NaAsSe₂ (Pc, No. 7) / r2SCAN+rVV10 / shear modulus: 9 GPa / elastic modulus: 24 GPa
Mg₃VO₄ (R3̄m, No. 166) / r²SCAN / shear modulus: 128 GPa / elastic modulus: 308 GPa
rocksalt silver bromide / r²SCAN / shear modulus: 10 GPa / elastic modulus: 28 GPa; vs measured: shear modulus 9 GPa (rocksalt), Young's modulus 24.7 GPa
MnCoB (Pnma, No. 62) / GGA-PBEsol / shear modulus: 160 GPa / elastic modulus: 398 GPa
CaMgFe₂O₅ (Cmcm, No. 63) / r2SCAN+U / shear modulus: 94 GPa / elastic modulus: 238 GPa
Sc₂WB₆ (R3̄m, No. 166) / r²SCAN / shear modulus: 252 GPa / elastic modulus: 566 GPa
Ni₄AlSi₃ (R3, No. 146) / r²SCAN / shear modulus: 77 GPa / elastic modulus: 204 GPa
Zn2Co3IrS8 (R-3m) / r²SCAN / shear modulus: 60 GPa / elastic modulus: 154 GPa
Ti₂N₂S (P6₃/mmc, No. 194) / r²SCAN / shear modulus: 71 GPa / elastic modulus: 189 GPa
Ca₂CuNiN₂ (P4₂/mnm, No. 136) / r²SCAN / shear modulus: 55 GPa / elastic modulus: 141 GPa
Mn₂RuSn (I4̄m2, No. 119) / r²SCAN / shear modulus: 71 GPa / elastic modulus: 181 GPa
BeSi(AsO₄)₂ (P4̄, No. 81) / r²SCAN / shear modulus: 28 GPa / elastic modulus: 65 GPa
Al2O3 (P4/m) / r²SCAN / shear modulus: 66 GPa / elastic modulus: 171 GPa; vs measured: Al2O3 (corundum, R-3c): shear modulus 163.2 GPa (298 K, isotropic average), Young's modulus 380 GPa (synthetic)
TiNbMn₄SnSb (P4/mmm, No. 123) / r²SCAN / shear modulus: 40 GPa / elastic modulus: 106 GPa
Sr₂ZnGe (P2₁/m, No. 11) / r²SCAN / shear modulus: 24 GPa / elastic modulus: 59 GPa
HfZrCo4Si2 (P3m1) / r²SCAN / shear modulus: 125 GPa / elastic modulus: 314 GPa
Fe₄Ni₃PtSi₁₆ (I4/mmm, No. 139) / r²SCAN / shear modulus: 66.5 GPa / elastic modulus: 178 GPa
Nb₆Mn₆BeSi₄B (P6̄2m, No. 189) / r²SCAN / shear modulus: 120 GPa / elastic modulus: 285 GPa
Ti₃GaO (Cmcm, No. 63) / r²SCAN / shear modulus: 82 GPa / elastic modulus: 211 GPa
Al₄Si₂C₅ (R3̄m, No. 166) / r2SCAN+rVV10 / shear modulus: 143 GPa / elastic modulus: 342 GPa
MoRe3C2 (P-6m2) / r²SCAN / shear modulus: 259 GPa / elastic modulus: 639 GPa
AgSbTe (Pnma, No. 62) / r2SCAN+rVV10 / shear modulus: 9 GPa / elastic modulus: 26 GPa
TiMn₄Al₃ (R3̄m, No. 166) / r²SCAN / shear modulus: 63 GPa / elastic modulus: 155 GPa
V₂Fe₂C (P4/nmm, No. 129) / r²SCAN / shear modulus: 122 GPa / elastic modulus: 300 GPa
copper(II) chloride (I4̄2d, No. 122) / r2SCAN+U / shear modulus: 9 GPa / elastic modulus: 21 GPa
Sr₂HgIn (Fm3̄m, No. 225) / r2SCAN+rVV10 / shear modulus: 18 GPa / elastic modulus: 45 GPa
MgW₂MoN₆ (P6₃/mmc, No. 194) / r²SCAN / shear modulus: 222 GPa / elastic modulus: 541 GPa
Ba₂Zr₃S₈ (C2/m, No. 12) / r2SCAN+rVV10 / shear modulus: 14 GPa / elastic modulus: 39 GPa
Mn3Pd (P63/mmc) / r²SCAN / shear modulus: 55 GPa / elastic modulus: 140 GPa
Li₄Pm₂TlAl (R3̄m, No. 166) / r²SCAN / shear modulus: 33.9 GPa / elastic modulus: 81 GPa
Ti₂W₈Fe₅ (P4₂/mnm, No. 136) / r²SCAN / shear modulus: 113 GPa / elastic modulus: 291 GPa
LiTi2Co2Rh4InSn2 (I4/mmm) / GGA-PBEsol / shear modulus: 68 GPa / elastic modulus: 180 GPa